1. ordered GeSe₀.₇₅S₀.₂₅ (R3m, no. 160): PET-OMAD-S (machine-learned potential) (remark: doubtful: it includes the strain energy of another functional's geometry) energy of mixing ΔE_mix (reference states: GeSe and GeS, both in space group R3m) 2.388 meV per atom